Calculated properties

Q: What does DD-PBE0 on HSE06 geometries give for Al on La's site next to Y on La's site in hexagonal La2O3 in P-3m1 (charge +1, spin 1/2, about C1 symmetry, nucleus: La with 7 O at 2.33 to 3.17 Å, 3.17 Å from the atom with the most spin) (remark: a lower, rearranged state exists)?
A: The net spin within the atom's Voronoi cell is 0.000 electrons.

Task: estimate the r2SCAN+rVV10 result for the reaction As-As + HF → As-F + H-As of one molecule with one As-As bond in a-As2Se3 (at a single 2.55 Å bond chosen to give a low transition state, with the attacked As bonded to 2 Se and 1 As and the departing As bonded to 2 Se and 1 As at 101° and 103° to the bond) (remark: a learned potential made the glass; other bonds change too; the highest of 3 saddles).
Answer: zero-point correction to E_TS, with the free gas and the empty glass as reference -0.04 eV

Q: What does r²SCAN give for Al2MgO4 in Fd-3m (spinel structure, uniaxial tension along [100], other stresses relaxed) (remark: past the first instability in r2SCAN)?
A: The lowest vibrational frequency of a small supercell strained 17.5% in tension (rigid translations removed, imaginary shown as negative) is -4.17 THz and the lowest vibrational frequency of a small supercell strained 20% in tension (rigid translations removed, imaginary shown as negative) is -5.55 THz.

Q: What does ωB97X-D3(BJ) give for the Ti(OH)3F···H2O precursor complex on the gas-phase protolysis pathway to Ti(OH)4 + HF (in the singlet electronic state)?
A: The H–F separation for the bond created by the reaction is 2.40 Å and the H-F MBO (bond formed on reaction) is 0.00.

Q: What does rev-vdW-DF2 give for the BF3 adsorption complex on clean Pt(111) (intact molecule, surface coverage 0.94 nm^-2) (remark: the same calculation in r2SCAN+rVV10 missed its lab check)?
A: The adsorption energy, negative when adsorption is favourable is -0.21 eV.

Task: estimate the harmonic transition-state theory on optB88-vdW//rev-vdW-DF2 result for the reaction MoO2(acac)2* + O* → MoO2(acac)* + CH3C(O)2CHC(CH3)O* on Mo(111) (acac: acetylacetonate) (remark: the same calculation in rev-vdW-DF2 missed its lab check on barriers; the saddle is only one stage's, and another may be higher; the barrier may be too low, as DFT didn't follow the whole path; DFT didn't follow the whole path).
Answer: log10(k_f/s⁻¹) at 200 °C, per site at unit coverages -1.6, log10(k_f/s⁻¹) at 300 °C, per site at unit coverages 0.9 and log10(k_f/s⁻¹) at 400 °C, per site at unit coverages 2.6

Task: estimate the r²SCAN result for a Ga atom (bonded to 4 O; 3.76 Å from the defect) at interstitial H (charge +1; as a hydroxyl; nearest metals Ga at 2.3 Å, Ga at 2.4 Å, Ga at 2.6 Å, Zn at 2.6 Å and Zn at 3.0 Å) in a-GaZnO (Ga:Zn = 2:1) (remark: such values missed their lab check; a learned potential made the glass).
Answer: C_Q(⁷¹Ga) 17.5 MHz and asymmetry parameter η of the electric field gradient tensor 0.75

Task: estimate the r²SCAN result for Li on Zn's site in wurtzite ZnO in P63mc (charge -1, C3v symmetry, local vibrational mode: the 2nd highest of 2, in a phonon gap).
Answer: mode kinetic energy fraction on O at 1.98 Å from the defect's Li 0.34, proportion of the vibrational mode's kinetic energy localised on the lithium of the defect 0.12, normalised kinetic energy distribution (KED) weight of the Zn atom contributing more to the mode out of 2 nearby 0.08, mode kinetic energy fraction on the smaller contributor of 2 nearby Zn atoms 0.08, proportion of the vibrational mode's kinetic energy carried by an O neighbour 1.97 Å away from the Li of the defect (greatest share of 3 such neighbours) 0.04 and proportion of the vibrational mode's kinetic energy carried by an O neighbour 1.97 Å away from the Li of the defect (2nd greatest share of 3 such neighbours) 0.04

Q: What does r2SCAN-D4/SMD//B3LYP-D4 give for the aqueous cleavage of the Si-Ge bond of Si(GeH3)(OH)F-GeH3 (a cluster model of SiGe) by F⁻ (3 further explicit waters, etchant at 1 mol/L, associative path) (remark: this method missed its lab check)?
A: The G(reactant complex) − G(separated reactants) at 25 °C is 11.0 kJ mol⁻¹, the free-energy difference at 25 °C (first intermediate, an adduct, minus separated reactants) is 0.6 kJ mol⁻¹, the G(TS2) − G(separated reactants) for the Si–Ge bond-breaking step at 25 °C is 23.6 kJ mol⁻¹, the second-intermediate free energy referenced to the free reactants (bond broken, entering group bonded to the centre, 25 °C) is 7.4 kJ mol⁻¹, the ΔG(separated reactants → H-transfer TS3) at 25 °C is 2.4 kJ mol⁻¹ and the Gibbs free energy change from the separated reactants to the product complex at 25 °C is -91.3 kJ mol⁻¹.

Q: What does r2SCAN+rVV10 give for cluster of 6 Re atoms on Ta(110) (energetically best mounded or standing shape)?
A: The shortest intracluster Re–Re distance is 2.38 Å, the shortest interatomic distance to Ta in the surface is 2.44 Å, the cluster charge by Bader (QTAIM) partitioning is -3.12 e, the μ_spin(cluster), Hirshfeld is 0.0 μB and the cluster/support interaction energy with the isolated cluster kept at its adsorbed geometry (positive for attraction) is 24.65 eV.

Q: What does r2SCAN ΔSCF on HSE06 geometries give for a Hf atom (bonded to 7 O at 1.95 to 2.48 Å; 2.5 Å from the defect's centre; 4.7 Å into the amorphous HfO2 from the SiO2/HfO2 interface nearest the channel's upper face) at an O vacancy (charge +2; 4.5 Å into the amorphous HfO2 from the SiO2/HfO2 interface nearest the channel's upper face) in a stack of HfO2 on SiO2/Si(001) (remark: atoms' shifts narrowly missed their lab check; one small model of the interface; includes a wider rearrangement of the stack; without the defect, a final state kept from drawing electrons into an empty level; a final state kept from drawing electrons into an empty level; the frozen core made Hf's shifts 21% too large in test molecules)?
A: The Hf 4f core-level shift relative to the same atom in the defect-free structure is -0.27 eV.

Task: estimate the HISS result for V_{Zn} in sphalerite (ZnS) (M_tot = 1 μ_B at q = -1, M_tot = 0 μ_B at q = -2) (remark: one charge is never the lowest (negative U); this method missed its lab check).
Answer: transition level ε(−/2−) measured from the VBM 1.14 eV and transition level ε(−/2−) measured down from the CBM 2.78 eV

Task: estimate the PBEsol on r2SCAN+rVV10 geometries result for a polar Pca2_1 Hf0.5Zr0.5O2(001) slab between the (110) faces of two molybdenum electrodes shorted together (8 cation planes thick, ordered alloy, bcc Mo strained to fit the film, abrupt single-domain model, polarization counted from cubic fluorite, with Ti in place of all the outermost cations at its top interface, at the bottom electrode) (remark: the same calculation in r2SCAN+rVV10 missed its lab check; includes any change in the interface's bonding).
Answer: change in electron barrier height on polarisation reversal (pointing away from the electrode minus towards it) 0.02 eV

Q: What does binary-encounter-Bethe (BEB) theory on G0W0 levels//ωB97X-D3(BJ) give for gaseous 4-MeOC6H4NH2 (name: 4-methoxyaniline) (remark: not checked against measurements)?
A: The total electron-impact ionization cross section at 50 eV is 20.1 Å², the total electron-impact ionization cross section at 70 eV is 21.4 Å², the total electron-impact ionization cross section at 100 eV is 20.9 Å², the total electron-impact ionization cross section at 200 eV is 16.7 Å², the total electron-impact ionization cross section at 500 eV is 9.84 Å² and the total electron-impact ionization cross section at 1000 eV is 5.98 Å².

Q: What does harmonic transition-state theory on rev-vdW-DF2 give for the decomposition of adsorbed MoN(PF3) to adsorbed MoN and PF3 over the Mo/N-terminated (001) surface of β-Mo2N (remark: this method missed its lab check on barriers; no saddle was found on the path)?
A: The log10 of the reverse rate constant in s⁻¹ at 300 °C, per site at unit coverages is 10.5.

Task: estimate the optB88-vdW//rev-vdW-DF2 result for the reaction Si2Cl6* → 2 SiCl3* on Ni/Si-terminated NiSi(111) precovered with 1.9 acac per nm² (1.54 nm² cell, acac: acetylacetonate) (remark: the same calculation in rev-vdW-DF2 missed its lab check on clean surfaces' barriers; DFT didn't follow the whole path; further bonds break past the saddle).
Answer: activation barrier relative to the adsorbed reactant 1.12 eV and transition-state energy referenced to the vapour-phase reactant 0.25 eV

Task: estimate the ωB97X-D3(BJ) result for the gas-phase abstraction Al(CH3CH(CH3)O)(CH3)2 + Cl → Al(CH3C(CH3)O)(CH3)2 + HCl.
Answer: first product's Hirshfeld charge on aluminum 0.62 e, length of the newly formed Cl–H bond in the second product 1.28 Å, Mayer bond index for the Cl-H bond formed in the second product 0.99 and Hirshfeld atomic charge of Cl in the second reaction product -0.13 e

Task: estimate the DD-PBE0 on HSE06 geometries result for Zr on Si's site next to Zr on Si's site in α-quartz SiO2 in P3221 (charge +1, spin 1/2, about C1 symmetry, nucleus: Si with 4 O at 1.61 Å, 4.24 Å from the atom with the most spin).
Answer: net spin within the atom's Voronoi cell 0.000 electrons

Q: What does r2SCAN+rVV10 give for the reaction As4(g) → As4* (adsorption of a growth species) on 2×2 adatom structure of clean Si(111) (lateral cell area of 1.54 nm²) (remark: not checked against measurements; includes a rearrangement of the surface)?
A: The adsorption energy E(surface + adsorbate) − E(surface) − E(free adsorbate) is -1.39 eV.

Task: estimate the r2SCAN+rVV10 result for monoclinic P21/c Hf0.5Zr0.5O2 with 12.5% cation-site Eu doping and 3.12% of O sites vacant for charge compensation (σ = 0, single SQS configuration, Hf14Zr14Eu4O62).
Answer: effective coordination number around O 3.3 and average bond length of O 2.143 Å

Q: What does HISS give for C_{O} in α-Al2O3 in R-3c (M_tot = 1 μ_B at q = +1, M_tot = 2 μ_B at q = 0) (remark: one charge is never the lowest (negative U))?
A: The mass-weighted structural difference ΔQ = (Σ m_i ΔR_i²)^½ between charge states +1 and 0 is 3.96 amu^½ Å and the ΔR_max between charge states +1 and 0 is 0.68 Å.

Q: What does HSE06 give for a Ga dangling bond with two As and one O back-bond near the Al2O3/cation-terminated In0.5Ga0.5As(001) interface (0.5 Å into the In0.5Ga0.5As from interface 2, the lower cation-terminated (001) face of In0.5Ga0.5As against Al2O3, total charge 0, reaction: among the atoms of Ga-H + HCl, a step that breaks Ga-H, Al-O, Al-O and O-H and forms Ga-Cl, In-Cl and H-H) (remark: one path at one site in one model; an end point may not be fully relaxed; the start differs between HSE06 and r2SCAN; not checked against measurements)?
A: The reaction energy is -0.65 eV.

Task: estimate the r2SCAN+rVV10 result for the reaction NH3(g) + C2H5* → NH2* + C2H6(g) (exchange with a surface group; the molecule's H atom bonds to the surface group's C atom, and the rest of the molecule stays on the surface) at a surface Al atom on otherwise clean AlN(11-20) surface (one N neighbour carrying H, 1.07 nm² slab cell).
Answer: zero-point correction to the barrier height measured from the adsorbed reactants -0.13 eV, ZPE contribution to the barrier height measured from the separated reactants -0.02 eV, ΔZPE_ads (pre-reaction state) 0.11 eV and ΔE_ZPE of reaction, separated products minus separated reactants 0.06 eV

Task: estimate the r2SCAN-D4//ωB97X-D3(BJ) result for the gas-phase abstraction SiH(N(CH3)2)3 + Cl → Si(N(CH3)2)3 + HCl.
Answer: molar reaction enthalpy Δ_rH at T = 298 K -55.3 kJ mol⁻¹

Task: estimate the r2SCAN+rVV10 result for S-substituted polar orthorhombic HfO2 (Pca2_1) with S on 1.56% of the anion sites (zero external stress, Hf32O63S periodic cell, one domain, index 1 for the long axis and 3 for the polar axis, pointing along P relative to fluorite) (remark: not checked against measurements).
Answer: piezoelectric modulus e33 -1.49 C/m², piezoelectric modulus e31 -1.54 C/m², piezoelectric modulus e32 -1.47 C/m², piezoelectric modulus e15 -0.23 C/m² and piezoelectric modulus e24 0.66 C/m²

Task: estimate the r2SCAN+rVV10 on rescaled rev-vdW-DF2 geometries result for outward diffusion of H at the Co/Si-terminated CoSi(100) surface (1.3 H atoms/nm², from its most stable site 2.15 to 4.3 Å deep to that up to 2.15 Å deep) (remark: not checked against measurements; the slab may have a lower magnetic state; not the effective barrier, as the route passes a lower minimum that would trap the atom).
Answer: energy of the saddle point relative to the starting site, without zero-point energy 0.35 eV

Q: What does HSE06 on r2SCAN geometries give for an Ge atom inserted into amorphous Si4O5N2 (Fermi level in the centre of the gap) (remark: not checked against measurements; a learned potential made the glass; no lower charge was tried)?
A: The stable charge state q is 0.00 e.

Task: estimate the r²SCAN result for Si diffusion along the Σ5 (210)[001] symmetric tilt grain boundary in fcc Rh (remark: this method missed its lab check).
Answer: activation enthalpy of diffusion in the [001] direction, including any defect formation enthalpy 1.48 eV, activation enthalpy of diffusion in the [1-20] direction, including any defect formation enthalpy 2.22 eV, activation energy difference relative to bulk diffusion, along the easiest direction -1.38 eV and activation energy in the easiest direction minus the bulk value, plus the segregation energy -2.29 eV

Task: estimate the RPBE result for Cl diffusion along the coincidence interface of Cu(111) with Ta-terminated rock-salt TaN(111) (13:9 surface unit cells, twist angle 13.9°, in-plane strain in TaN of -2.3% and -2.3%) (remark: the same calculation in r2SCAN missed its lab check; an idealized interface).
Answer: relative energy of substitutional Cl, referenced to the most stable Cl state there 0.24 eV and energy of the Cl–vacancy complex on Cu sites above the most stable Cl configuration there 0.00 eV

Task: estimate the HSE06 on r2SCAN geometries result for an In atom (bonded to 4 O; to 5 O without the defect; 2.17 Å from the defect) at an O vacancy with one H 2.3 Å away (charge -1; as H on metal; the missing O was bonded to 4 In; the metals nearest to the vacant site are Ga at 1.6 Å, In at 2.2 Å, In at 2.3 Å, In at 2.6 Å and In at 3.7 Å) in a-InGaO (In:Ga = 3:1) (remark: such values missed their lab check, which had only other elements; a learned potential made the glass; it may ionize in a larger cell; metals trap two of the electrons, and in HSE06 such forms are almost never as stable as charge +1).
Answer: ¹¹⁵In C_Q 345 MHz

Task: estimate the HSE06 result for the Al_{Zr}–Ta_{Hf} pair in ordered Hf0.5Zr0.5O2 in Pc (polar orthorhombic phase, Hf and Zr in alternate (001) planes, charge -1, spin 1/2, about C1 symmetry, nucleus: Hf with 7 O at 2.09 to 2.32 Å, 3.42 Å from the atom with the most spin).
Answer: net spin within the atom's Voronoi cell 0.008 electrons and d-projected spin magnetization within the atom's PAW sphere 0.007 electrons

Task: estimate the r2SCAN+rVV10 result for the 6-cation-layer CeO2(100) slab (fluorite, Fm-3m) in vacuum (each surface carrying 1 added HCl per 29 Å²) (remark: not checked against measurements; sensitive to the arrangement of H).
Answer: absolute value of the vacuum-level discontinuity across the film 0.00 eV and Δ(E_vac − E_VBM) relative to the bare film (bulk VBM, mean of the two faces) 0.65 eV